First-principles data

ordered Ga$_{0.25}$In$_{0.75}$N (#12) | hybrid DFT (HSE06) | calculated smallest direct gap: 1.337 eV
Sc$_4$TeS$_2$ (#63), +0.5% biaxial strain in the (010) plane | DFT (PBEsol) | density of states within about 0.4 eV of the Fermi level: 0.599 states/eV per atom | energy relative to the unstrained cell: 0.305 meV/atom | mean in-plane stress, positive in tension: 0.510 GPa
TaSiSe2 (P63/mmc) | r2SCAN+SOC | density of states within about 0.2 eV of the Fermi level: 0.334 states/eV per atom
Ta$_2$Ir$_3$Co$_3$ (#187) | PBEsol+DMFT | largest lasting moment of a d shell in the paramagnet: 0.313 μB | largest instantaneous moment of a d shell: 1.501 μB | mass enhancement of the quasiparticles: 1.474
Pd$_2$C (#140) | DFT (PBEsol) | density: 10.65 g/cm³ | mean distance to the nearest neighbour: 2.291 Å | lattice constant a: 5.237 Å | lattice constant c: 5.112 Å | mean distance from the C site to its 10 nearest neighbours: 2.344 Å
L10 NiPt (P4/mmm), +1.2% biaxial strain in the (100) plane | PET-OMat-S (machine-learned potential) | energy relative to the unstrained cell: 3.942 meV/atom | mean in-plane stress, positive in tension: 3.926 GPa
C$_2$H$_6$Cd (#14), at 2 GPa | PET-OMAD-S+D3(BJ) (machine-learned potential) | lowest optical phonon at the zone centre (negative if imaginary): 31.72 cm⁻¹
CaEu2Al6Ge6 (P-31m), -3% biaxial strain in the (0001) plane | MACE-MPA-0 (machine-learned potential) | volume: 21.6 Å³/atom
ZrPd$_2$Sb (#194) | PET-OMat-S (machine-learned potential) | shear modulus (Hill average): 31.92 GPa | Young's modulus (Hill average): 88.82 GPa | elastic constant C11: 181.9 GPa | elastic constant C12: 145.8 GPa | elastic constant C13: 97.02 GPa | elastic constant C33: 186.2 GPa
Ga$_6$NP$_3$As$_2$ (#6) | DFT (r2SCAN) | mean distance from the Ga site to its first shell of neighbours: 2.308 Å
Nb4Ag (I4/m), on the lattice of Mo4Ag | r2SCAN+SOC | density of states within about 0.2 eV of the Fermi level: 0.861 states/eV per atom
ordered Sr$_2$AlGeAs$_{0.5}$P$_{0.5}$ (#6) | LAK | onset of strong absorption (10 per μm): 1.105 eV | reflectance at 589 nm: 33.70 % | refractive index at 589 nm: 3.408 | refractive index at 193 nm: 1.326 | extinction coefficient at 193 nm: 1.751
Ba$_3$SrTa$_2$O$_9$ (#164) | HSEsol | calculated smallest direct gap: 4.982 eV
CuAgHgSnTe4 (I-4), +2.25% biaxial strain in the (001) plane | DFT (PBEsol) | calculated band gap: 0.00 eV
Au2InSb (P4/mmm) | SevenNet-l3i5 (machine-learned potential) | elastic constant C44: 5.12 GPa | Poisson's ratio (Hill average): 0.434 | longitudinal speed of sound in a polycrystal: 2.830 km/s | transverse speed of sound in a polycrystal: 0.966 km/s | elastic Debye temperature: 113.3 K
VAu$_6$Ni (#123) | vdW-DF2 | volume: 18.9 Å³/atom